When Si-N bond breaking by acid hydrolysis (H3O⁺ in water, Si3N4 cluster model Si(NH2)3-NHSiH3) (3 further explicit waters, etchant at 1 mol/L, associative path) is calculated with DLPNO-CCSD(T)/CBS//B3LYP-D4 plus ωB97M-V/SMD solvation (remark: this method missed its lab check; the change with temperature is unreliable; probably overstates the barrier, as another protonated group would leave first; another path, with a much lower barrier, may be taken instead; ωB97M-V's Si-N barriers are far below those from measured etch rates), the log10 of the Eyring rate per bond in s⁻¹ (80 °C, 1 mol/L of etchant) is 2.1 and the log10 of the Eyring rate per bond in s⁻¹ (160 °C, 1 mol/L of etchant) is 3.9.